Calculated properties

formula & space group & theory & remark & hole mass (harmonic mean over directions) [m_e] \\
\hline
CsHF$_{2}$ & C2/m & rev-vdW-DF2 & doubtful & 3.479 \\